| Compound | Space group | Case | measured | Functional | Remark | Result |
|---|---|---|---|---|---|---|
| tetragonal ErMo(CN)8·4H2O | P4/nmm, tetragonal | - | - | r²SCAN+rVV10 | 4f levels left out | electron affinity E_EA of the free-standing monolayer 5.90 eV; monolayer thickness between outermost atomic centers 7.07 Å; relaxation strain of the exfoliated layer -3.8 %; repeat distance per layer in the bulk 7.66 Å; minimum interlayer atom–atom distance 1.83 Å |
| FeB | Cmcm | (001) surface, ending in half a plane of FeB over FeB | FeB (Pnma): work function = 3.6 eV | r2SCAN | - | vacuum work function 4.69 eV |
| (001) alpha-BaZr(PO4)2 surface | C2/m, monoclinic | top layer a half layer of Ba, then O, from the bulk band edges | - | HSE06 | - | ionisation energy 5.48 eV |
| tetragonal Cd4BeSe5 | I-4, tetragonal | Br(Se), Wyckoff position 2c at (0, 0.5, 0.25) | - | HSE06 | - | charge-state transition level (0/+) referenced to the VBM 1.95 eV; charge-state transition level (0/+) under the CBM 0.02 eV |
| BaMg3Ge2 | C2/m | (100) surface, ending in Mg over Ge, Mg and Ba | - | r2SCAN | - | isotropic surface stress f (tensile positive) 0.4 N/m |
| monoclinic Cu2GeS3 | - | Ge(Cu), Wyckoff site 4a, x = 0.0, y = 0.25, z = 0.5 | - | HSE06 | further charges may be stable | charge-state transition level (0/+) referenced to the VBM 1.18 eV; charge-state transition level (0/+) under the CBM 0.02 eV |
| Ba2GeP2 | P21/c | (11-1) surface, ending in P over Ba | - | r²SCAN+rVV10 | - | calculated surface band gap 0.66 eV |
| Ho2NiSn6 | Cmmm | (001) surface, ending in Ho2Sn2 over NiSn4 | - | r2SCAN | - | vacuum work function 3.65 eV |